Computed values

Formula & Space group & Theory & Volume [Å³/atom] \\
\hline
KTh2O2 & I4/mmm & r2SCAN & 31.2 \\